Compound & Symmetry & System & Functional & Result \\
\hline
InGd$_{3}$O$_{6}$ & Cmc2$_{1}$ & - & PBEsol & lattice constant a 8.971 Å; lattice constant b 11.24 Å; lattice constant c 5.597 Å \\
ZnNi$_{2}$V & P4/mmm & neutral C$_{i}$, 32-atom simulation cell & MGGAC & density of states within about 0.4 eV of the Fermi level 0.648 states/eV per atom \\
Ir$_{4}$La$_{3}$P$_{4}$ & Immm & neutral V$_{La}$ (14-fold site), 33-atom supercell, referenced to the pure elements & PBEsol & defect formation energy 4.73 eV \\
VPtB & Cmcm & - & mBEEF & density of states within about 0.2 eV of the Fermi level 0.576 states/eV per atom \\
SnHf$_{3}$N$_{2}$ & P6$_{3}$/mmc & neutral V$_{Hf}$ (6-fold site), 36-atom simulation cell & HSE06 & density of states within about 0.4 eV of the Fermi level 0.247 states/eV per atom \\
SrSbS2I & P21/m & (110) surface, 4.2 Å film & r2SCAN & surface energy 0.16 J/m2 \\
InCa$_{4}$Sb & P4/mmm & - & MS-PBEl & density of states within about 0.2 eV of the Fermi level 0.327 states/eV per atom \\
OsSr$_{3}$O$_{6}$ & P$\bar{1}$ & neutral V$_{O}$ (site 2 of 3), 30-atom simulation cell & OFR2 & density of states within about 0.4 eV of the Fermi level 0.273 states/eV per atom; spin polarisation near the Fermi level 86.98 %; net spin moment of the cell 8 μB; largest spin moment on one atom 1.808 μB \\